| Compound | Symmetry | System | Theory | Remark | Substitutional energy [eV] |
|---|---|---|---|---|---|
| Zr4FeCo | I422 | Mo substituting for Zr, 1 in 16 | DFT-PBEsol | - | 0.78 |
| SbTe | P-3m1, #164 | Mn atom occupying a Sb lattice site (site 1 of 3), 1 out of 18 | DFT (LDA) | doubtful: it includes the strain energy of another functional's geometry | 0.71 |
| Cu<sub>2</sub>HgSnS<sub>2</sub>Te<sub>2</sub> | C2, #5 | Mg atom occupying a Cu lattice site, 1 out of 8 | DFT-r2SCAN | - | -1.35 |
| A15 Cr | - | substitutional Si dopant (14-fold site), 1 out of 32 | DFT-r2SCAN | - | -0.70 |
| CdZnS<sub>2</sub> | Pmm2, #25 | P atom occupying a S lattice site (next to 4 Cd), 1 out of 12 | DFT-r2SCAN | - | 2.54 |
| Zr<sub>4</sub>N | Pm-3m, #221 | O atom occupying a N lattice site, 1 out of 8 | DFT-PBEsol | - | -2.09 |
| thortveitite-type Sc<sub>2</sub>Ge<sub>2</sub>O<sub>7</sub> | - | vanadium atom occupying a Ge lattice site, 1 out of 6 | DFT-r2SCAN | - | -2.11 |
| Cd2SnS2Se | P3m1 | Cl substituting for Se, 1 in 4 | WC | doubtful: it includes the strain energy of another functional's geometry | -0.25 |